Calculated properties

Ca₃InO (Pm-3m, #221) by r²SCAN => theoretical bandgap energy 0.00 eV
At₂KNaSe₆ (R3, #146) by HSE => theoretical bandgap energy 1.99 eV
caesium lead bromide (Cmcm, #63) by r2SCAN+SOC => theoretical bandgap energy 2.36 eV
ScMo5 (C2/m), at 3 GPa by r²SCAN => theoretical bandgap energy 0.00 eV
NaLu2NbO6 (R3) by HSE => theoretical bandgap energy 5.53 eV
Cd₂HgMg₂SeTe₄ (Cm, #8), ε_biax = -3% in the (010) plane, all other strains zero by LDA => theoretical bandgap energy 0.68 eV
ScZr4Tl (Cmmm) by r2SCAN+rVV10 => theoretical bandgap energy 0.00 eV
Ag₄MgSn (F-43m, #216) by rSCAN => theoretical bandgap energy 0.00 eV
Li2ThGeSe3S (Pm) by DD-r2SCANH => theoretical bandgap energy 2.01 eV
C₂TaV₂ (R-3m, #166) by r²SCAN => theoretical bandgap energy 0.00 eV
Zr2N (P42/mnm), on the lattice of Ti2N by WC => theoretical bandgap energy 0.00 eV
Cd2STe (P-4m2) by B3LYP => theoretical bandgap energy 1.57 eV
Sr2HfS4 (Pbam), -1% uniaxial strain along [010] by GW (G₀W₀@HSE06) => theoretical bandgap energy 2.89 eV
GeN₂OSi (Cm, #8), (001)-plane biaxial strain: +1% by PBE0 => theoretical bandgap energy 6.01 eV
Pb₂Y (Cmcm, #63), ε_biax = +1.5% in the (100) plane, all other strains zero by r²SCAN => theoretical bandgap energy 0.00 eV
Cs₂S₄SnTh (P2/m, #10) by HISS+SOC => theoretical bandgap energy 1.99 eV
K₂S₄SrZn₂ (C2/m, #12) by r2SCAN+SOC => theoretical bandgap energy 2.65 eV
Cs₂H₆Pd (Fm-3m, #225) by HSE => theoretical bandgap energy 4.39 eV
wurtzite AlN (P63mc), +2.25% shear strain between [0001] and [11-20] by B3LYP => theoretical bandgap energy 6.19 eV [experimental value: unstrained AlN (hexagonal, P63mc): band gap 5.9 eV (293 K)]
Mg₅PdSn (P4/mmm, #123) by GGA-PBEsol => theoretical bandgap energy 0.00 eV
CaIn₂P₂ (R-3m, #166) by GGA-PBEsol => theoretical bandgap energy 0.42 eV
BaZrO3 (I4/mcm), +4.5% shear strain between [110] and [001] by AM05 => theoretical bandgap energy 3.00 eV [experimental value: unstrained BaZrO3 (cubic perovskite, Pm-3m): band gap 5.3 eV]
BeBrCl₂Cs (Cc, #9) by r²SCAN => theoretical bandgap energy 5.83 eV
Ag₂AuCl₆Rb₃ (C2/m, #12), in the K₃Ag₂AuCl₆ lattice by RS-DDH => theoretical bandgap energy 7.03 eV